compound & symmetry & case & theory & remark & result \\
\hline
SrCdVO$_4$ & I4mm & - & GGA-PBE & - & average volume per atom 13 A^3/atom \\
RhCo$_2$ & P$\bar{3}$m1 & - & PET-OMat-S (machine-learned potential) & - & ΔH$_f$ 0.1 eV per atom \\
NiAl$_2$ & P$\bar{3}$m1 & +1% (0001) biaxial strain & GGA-PBEsol & doubtful & average band velocity magnitude at E$_F$ 5.799 10⁵ m/s \\
ordered Ga$_{0.6}$Al$_{0.4}$P$_{0.2}$As$_{0.8}$ & R3m & - & MACE-MPA-0+D3(BJ) (machine-learned potential) & - & ΔH$_f$ -0.4 eV per atom \\